Simulation summary

formula  symmetry  case  theory  result
AlAuS₂  P3m1  on the lattice of AgAlS2  HSE06  ⟨dNN⟩ 2.377 Å; mean distance d_avg of the 4 nearest atoms from the Au site 2.669 Å
Al₃MoY₄  I4/mmm  on the lattice of Sc4MoAl3  r2SCAN  ⟨dNN⟩ 2.902 Å; mean distance d_avg of the 14 nearest atoms from the Y site 3.109 Å
In₃AlZn₂Zr₆  I4mm  on the lattice of Ti6Zn2AlIn3  r2SCAN  ⟨dNN⟩ 2.829 Å; mean distance d_avg of the 12 nearest atoms from the Zr site 2.899 Å
Pb₃CdS₃Se  R3m  on the lattice of MgPb3S3Se  HSE06  ⟨dNN⟩ 2.891 Å; mean distance d_avg of the 6 nearest atoms from the Cd site 2.773 Å